{"formula": "gallium zinc oxide (amorphous, 2 Ga per 1 Zn)", "case": "O atom (neighbours Ga at 1.86 Å (which has 4 O), Zn at 1.98 Å (4 O), Zn at 2.00 Å (5 O)), non-defective cell, melt-quench realization 3, spectrum broadened by 1 eV, photon energies calibrated using the experimental ZnO peak", "xc": "r2SCAN with a full core hole", "remark": "such values missed their lab check; a learned potential made the glass", "onset of the O K-edge absorption (where the cross-section reaches 0.25 Mb) [eV]": 531.87, "centroid of the O K-edge absorption (over 528 to 548 eV) [eV]": 538.58, "peak energy of the O K-edge absorption (1st of 4 peaks) [eV]": 533.8, "peak energy of the O K-edge absorption (2nd of 4 peaks) [eV]": 536.2, "peak energy of the O K-edge absorption (3rd of 4 peaks) [eV]": 538.6, "peak energy of the O K-edge absorption (4th of 4 peaks) [eV]": 543.7}
{"formula": "a-InGaZnO (In:Ga:Zn = 3:2:1)", "case": "O atom (neighbours Zn at 2.00 Å (which has 4 O), In at 2.08 Å (5 O), In at 2.23 Å (6 O), In at 2.27 Å (6 O)), non-defective cell, melt-quench realization 7, spectrum broadened by 1 eV, photon energies calibrated using the experimental ZnO peak", "xc": "r2SCAN with half a core hole", "remark": "such values missed their lab check; a learned potential made the glass", "onset of the O K-edge absorption (where the cross-section reaches 0.25 Mb) [eV]": 531.68, "centroid of the O K-edge absorption (over 528 to 548 eV) [eV]": 538.40, "peak energy of the O K-edge absorption (1st of 4 peaks) [eV]": 533.4, "peak energy of the O K-edge absorption (2nd of 4 peaks) [eV]": 537.6, "peak energy of the O K-edge absorption (3rd of 4 peaks) [eV]": 539.5, "peak energy of the O K-edge absorption (4th of 4 peaks) [eV]": 543.0}